Computed values

| formula | symmetry | system | functional | remark | total spin magnetic moment of the cell [Bohr magnetons] | maximum atom-resolved spin moment [Bohr magnetons] |
|---|---|---|---|---|---|---|
| rhombohedral Hf3Si3N8 | R-3m | C_N (next to 1 Hf and 3 Si), 1 in 16 | AM05 | doubtful: the moment doesn't fit the electron count, so bands are partly filled on this k-mesh | 0.588 | 0.164 |
| BaSrTi2O6 | P4mm | neutral Ti vacancy (6-fold site), 30-atom cell | PBE+U | doubtful: the moment doesn't fit the electron count, so bands are partly filled on this k-mesh | 3.875 | 0.512 |
| TiSi2O6 | C222 | neutral Ti vacancy, 36-atom cell | DFT (PBEsol) | - | 4 | 0.711 |
| trigonal Ge5Si | P3m1 | P_Si (site 2 of 2), 1 in 6 | DFT-LDA | doubtful | 0.000 | 0.000 |
| zinc-blende InP | F-43m | Pb substituting for In, 1 in 27 | RPBE | doubtful | 0.498 | 0.070 |
| wurtzite cadmium monosulfide | - | Au_Cd, under -0.8% of biaxial strain in the (0001) plane, 1 in 18 | DFT (PBEsol) | doubtful | 0.465 | 0.115 |
| Ba2ZrTiO6 | Fm-3m | neutral Ti vacancy, 40-atom cell | DFT-LDA | doubtful | 0.001 | 0.000 |
| Si5GeN8 | Pm | C substituting for N (site 1 of 8), 1 in 16 | DFT (PBEsol) | - | 1 | 0.382 |